DFT results

At the GGA-PBEsol level, Co substituting for Al at the Σ3 (112)[1-10] symmetric tilt grain boundary in CsCl-type NiAl (one solute atom per 0.80 nm²) (remark: not checked against measurements) shows an E_seg at the most stable segregation site, relative to a substitutional site in bulk NiAl (negative if bound) of -0.38 eV.